First-principles data

LAK on r²SCAN geometries gives an O atom (bonded to 3 In and 1 Zn; to 3 In without the defect; 3.29 Å from the defect) at an O vacancy holding one H (charge -1; as H on metal; the missing O was bonded to 1 In, 1 Ga and 1 Zn; nearest metals Zn at 1.5 Å, Ga at 1.9 Å, In at 2.2 Å, Zn at 2.7 Å and In at 3.1 Å) in low-density a-InGaZnO4 model with ρ = 5.24 g·cm⁻³ (remark: such values missed their lab check; a learned potential made the glass; metals trap two of the electrons, and in HSE06 such forms are almost never as stable as charge +1) a ¹⁷O quadrupolar coupling constant C_Q of -2.58 MHz.

LAK on r²SCAN geometries gives an O atom (bonded to 3 Ga at 1.82 to 1.85 Å) in amorphous Ga2O3 (defect-free, quenched sample 3) (remark: such values missed their lab check; a learned potential made the glass) a ¹⁷O quadrupolar coupling constant C_Q of 5.05 MHz.

LAK on r²SCAN geometries predicts that an O atom (bonded to 2 In and 1 Ga; 2.82 Å from the defect) at interstitial H (charge -1; as H on metal; nearest metals In at 1.9 Å, In at 2.1 Å, In at 2.9 Å, In at 3.0 Å and Zn at 3.4 Å) in a-InGaZnO (In:Ga:Zn = 4:1:1) (remark: such values missed their lab check; a learned potential made the glass; usually not the lowest form at this charge) has a ¹⁷O quadrupolar coupling constant C_Q of 4.58 MHz.

HSE06 on r²SCAN geometries predicts that an O atom (bonded to 4 In at 2.15 to 2.34 Å) in amorphous In2O3 (defect-free, quenched sample 1) (remark: such values missed their lab check; a learned potential made the glass) has a ¹⁷O quadrupolar coupling constant C_Q of 4.97 MHz.

r2SCAN predicts that an O atom (neighbours Ga at 1.91 Å (which has 4 O), Ga at 1.95 Å (4 O), Zn at 2.01 Å (4 O), In at 2.29 Å (5 O); 2.62 Å from the defect) at an O vacancy (charge 0; the missing O was bonded to 2 In, 1 Ga and 1 Zn; nearest metals In at 1.4 Å, Ga at 1.6 Å, In at 2.5 Å, Zn at 2.6 Å and Ga at 3.7 Å) in a-InGaZnO (In:Ga:Zn = 1:3:2) (remark: such values missed their lab check; a learned potential made the glass) has a ¹⁷O quadrupolar coupling constant C_Q of -1.58 MHz and a quadrupolar asymmetry parameter ηQ of 0.77.

r2SCAN gives an O atom (bonded to 2 In and 2 Ga at 1.88 to 2.19 Å) in In-Ga-O in the amorphous phase (In:Ga at. ratio 3:1) (defect-free, quenched sample 4) (remark: such values missed their lab check; a learned potential made the glass) a ¹⁷O quadrupolar coupling constant C_Q of -2.70 MHz and a quadrupolar asymmetry parameter ηQ of 0.88.

HSE06 on r²SCAN geometries predicts that an O atom (bonded to 4 Zn; 2.93 Å from the defect) at an O vacancy (charge 0; the missing O was bonded to 1 Ga and 2 Zn; nearest metals Zn at 1.6 Å, Ga at 1.6 Å, Zn at 2.2 Å, Zn at 2.6 Å and Ga at 3.3 Å) in amorphous In-Ga-Zn oxide (In:Ga:Zn = 1:3:6) (remark: such values missed their lab check; a learned potential made the glass) has a ¹⁷O quadrupolar coupling constant C_Q of 2.40 MHz.

LAK on r²SCAN geometries gives an O atom (bonded to 2 In and 1 Ga; 3.82 Å from the defect) at interstitial H (charge -1; as a hydroxyl; nearest metals Ga at 2.4 Å, In at 2.6 Å, Ga at 2.6 Å, In at 3.0 Å and Zn at 3.1 Å) in a-InGaZnO (In:Ga:Zn = 2:3:1) (remark: such values missed their lab check; a learned potential made the glass; metals trap two of the electrons, and in HSE06 such forms are almost never as stable as charge +1) a ¹⁷O quadrupolar coupling constant C_Q of 4.37 MHz.

LAK on r²SCAN geometries gives an O atom (bonded to 3 In and 1 Zn; 3.63 Å from the defect) at interstitial H (charge +1; as a hydroxyl; nearest metals In at 2.5 Å, In at 2.6 Å, In at 2.9 Å, In at 3.2 Å and Zn at 3.2 Å) in In-Zn-O in the amorphous phase (In:Zn at. ratio 1:1) (remark: such values missed their lab check; a learned potential made the glass; includes a lasting rearrangement of the glass) a ¹⁷O quadrupolar coupling constant C_Q of -2.62 MHz.

r2SCAN gives an O atom (bonded to 1 In and 2 Ga; 2.70 Å from the defect) at an O vacancy (charge +2; the missing O was bonded to 4 Ga; nearest metals Ga at 2.2 Å, Ga at 2.2 Å, Ga at 2.5 Å, Ga at 2.7 Å and Ga at 3.5 Å) in In-Ga-O in the amorphous phase (In:Ga at. ratio 1:5) (remark: such values missed their lab check; a learned potential made the glass) a ¹⁷O quadrupolar coupling constant C_Q of 4.68 MHz and a quadrupolar asymmetry parameter ηQ of 0.86.

r2SCAN gives an O atom (bonded to 2 In and 2 Zn at 2.03 to 2.37 Å) in a-InGaZnO (In:Ga:Zn = 5:1:3) (defect-free, quenched sample 1) (remark: such values missed their lab check; a learned potential made the glass; the sign means little, as η is near 1) a ¹⁷O quadrupolar coupling constant C_Q of -2.82 MHz and a quadrupolar asymmetry parameter ηQ of 0.99.

HSE06 on r²SCAN geometries predicts that an O atom (bonded to 1 Ga and 2 Zn; 3.99 Å from the defect) at an O vacancy holding one H (charge -1; as H on metal; the missing O was bonded to 1 Ga and 2 Zn; nearest metals Zn at 1.8 Å, Zn at 2.1 Å, Zn at 2.7 Å, Zn at 2.7 Å and Ga at 2.9 Å) in amorphous Ga-Zn oxide (Ga:Zn = 1:5) (remark: such values missed their lab check; a learned potential made the glass; metals trap two of the electrons, and in HSE06 such forms are almost never as stable as charge +1) has a ¹⁷O quadrupolar coupling constant C_Q of 4.77 MHz.

HSE06 on r²SCAN geometries gives an O atom (bonded to 1 In, 1 Ga and 1 Zn; 2.52 Å from the defect) at interstitial H (charge -1; as a hydroxyl; nearest metals Ga at 2.3 Å, Zn at 2.5 Å, In at 2.7 Å, In at 2.8 Å and Zn at 2.8 Å) in a-InGaZnO (In:Ga:Zn = 2:1:1) (remark: such values missed their lab check; a learned potential made the glass; it may ionize in a larger cell; metals trap two of the electrons, and in HSE06 such forms are almost never as stable as charge +1; includes a lasting rearrangement of the glass) a ¹⁷O quadrupolar coupling constant C_Q of 4.66 MHz.

HSE06 on r²SCAN geometries predicts that an O atom (bonded to 1 In and 3 Zn; 3.81 Å from the defect) at an O vacancy holding one H (charge +1; as H on metal; the missing O was bonded to 1 In, 1 Ga and 1 Zn; nearest metals In at 1.8 Å, Zn at 2.5 Å, Ga at 2.6 Å, In at 3.2 Å and Zn at 3.4 Å) in a-InGaZnO (In:Ga:Zn = 1:1:4) (remark: such values missed their lab check; a learned potential made the glass; the sign means little, as η is near 1) has a ¹⁷O quadrupolar coupling constant C_Q of -2.61 MHz.

r2SCAN gives an O atom (neighbours Zn at 1.96 Å (which has 4 O), Zn at 1.99 Å (4 O), In at 2.05 Å (5 O); 3.53 Å from the defect) at an O vacancy (charge 0; the missing O was bonded to 2 In and 1 Ga; nearest metals Ga at 1.5 Å, In at 1.8 Å, Zn at 3.2 Å, In at 3.3 Å and Zn at 3.4 Å) in a-InGaZnO (In:Ga:Zn = 5:1:6) (remark: such values missed their lab check; a learned potential made the glass; includes a lasting rearrangement of the glass; the sign means little, as η is near 1) a ¹⁷O quadrupolar coupling constant C_Q of -3.91 MHz and a quadrupolar asymmetry parameter ηQ of 0.94.

HSE06 on r²SCAN geometries gives an O atom (bonded to 3 Ga; 2.81 Å from the defect) at an O vacancy (charge 0; the missing O was bonded to 2 In and 1 Ga; nearest metals Ga at 1.5 Å, In at 1.8 Å, In at 2.5 Å, Ga at 3.4 Å and Zn at 3.5 Å) in a-InGaZnO (In:Ga:Zn = 3:1:2) (remark: such values missed their lab check; a learned potential made the glass) a ¹⁷O quadrupolar coupling constant C_Q of 6.48 MHz.